DFT-HSE06 predicts that interstitial H near the interface of orthorhombic HfO2(100) on amorphous SiO2 (6.4 Å into the amorphous SiO2 from interface 1, bonded to 1 O at charge +1, bonded to 1 Si at charge -1) (remark: one site in one model; a metastable level; the H stays a proton, with its electrons on the stack's own atoms; its depth differs with its charge; this method missed its lab check; includes rebonding) has a vertical level for charge -1 → 0 above the VBM of orthorhombic HfO<sub>2</sub> of 0.80 eV, a lattice relaxation energy following the vertical -1 → 0 transition of 2.93 eV and a total mass-weighted displacement, 0/-1 of 11.6 amu^½ Å.